Calculated properties

Within r2SCAN+rVV10, triclinic C12H13F3N2O5 (space group P1) is found to have an enthalpy of formation of -0.56 eV per atom.
TlInGeF6 (space group P3m1) was studied in r²SCAN, where its enthalpy of formation equals -2.40 eV per atom.